Simulation summary

compound; case; method; remark; result
H:Si0.5Ge0.5(100)-2×1 (two H per dimer, one on each atom); reaction Si-H* + Hf(NEtMe)4 → Si-Hf(NEtMe)3* + HNEtMe (ligand exchange on a hydrogen-ended surface), 1.22 nm² cell; HSE06-D3(BJ)//r2SCAN+rVV10; "not checked against measurements; one random arrangement of the alloy"; "E_ads before reaction (negative = bound) -1.04 eV; energy of the separated products relative to the separated reactants -0.46 eV; energy change from the separated reactants to the separated products, at the energetically preferred site found -0.61 eV; reaction energy from separated reactants to adsorbed products, before desorption -0.86 eV; E_des of the gaseous product 0.40 eV"
fluorinated monoclinic ZrO2(-111), with 18.0 F per nm²; etch step *ZrF4 + HCl(g) → *ZrF4-Cl + H (on 1 O) (HCl splitting its H-Cl bond), at a site with one Zr that starts bonded to O at 1.97, O at 1.99, O at 2.24, F at 2.02, F at 2.07, F at 2.16 and F at 2.36 Å, 1.33 nm² cell; HSE06-D3(BJ)//r2SCAN+rVV10; "not checked against measurements; the surface is metastable, as it has a lower form"; adsorption energy E_ads before reaction (negative = exothermic) -0.45 eV
β-Si3N4(0001) surface with 6.0 NH2/nm² and 6.0 NH/nm²; "reaction N-SiH2Cl* + N2H4 → N-SiH2(NHNH2)* + HCl (co-reactant's ligand exchange; following N-H* + SiH2Cl2 → N-SiH2Cl* + HCl; the grafted Si is bonded to one NH of the surface), 1.50 nm² cell"; rev-vdW-DF2//r2SCAN+rVV10; not checked against measurements; E_ads before reaction (negative = bound) -0.37 eV
α-cristobalite SiO2(101) with an F coverage of 4.9 nm⁻²; ligand transfer F* + SiHCl(CH3)2 → Cl* + SiHF(CH3)2, which hands Cl to a top Si atom (originally bonded to 3 O and 1 F), 1.63 nm² cell; ωB97M-V//r2SCAN+rVV10 with a CCSD(T) cluster correction; not checked against measurements; "E_ads before reaction (negative = bound) -0.42 eV; ΔE (separated reactants → separated products) 0.15 eV; reaction energy from the separated reactants to the adsorbed products, before desorption -0.14 eV; desorption energy (E_des) of the gas-phase product 0.29 eV"
otherwise Cl-covered Si(001)-2×1; "reaction C2H4(g) → C2H4* (addition to dangling bonds; one C atom bonds to each site) at the two atoms of one dimer (bare Si and bare Si), 2.36 nm² cell"; RPBE//r2SCAN+rVV10; not checked against measurements; "adsorption energy E_ads of the reactant (negative = exothermic) -0.23 eV; energy of reaction from isolated reactants to product -1.80 eV"
Cl-covered Si0.75Ge0.25(001)-2×1, strained to the lattice of Si (−1.0%); reaction SiCl2(g) + Cl* → SiCl3* (insertion in a surface bond) at a surface Si atom, 2.36 nm² cell; ωB97M-V//r2SCAN+rVV10 with a CCSD(T) cluster correction; "not checked against measurements; one random arrangement of the alloy"; "E_ads before reaction (negative = bound) -0.28 eV; energy of the product relative to the separated reactants -1.63 eV"
H-passivated Ge(001)-(2×1); reaction GeH2(g) + H* → GeH3* (insertion in a surface bond) at a surface Ge atom, 2.56 nm² cell; HSE06-D3(BJ)//r2SCAN+rVV10; not checked against measurements; "E_ads before reaction (negative = bound) -1.12 eV; energy of the product relative to the separated reactants -2.44 eV"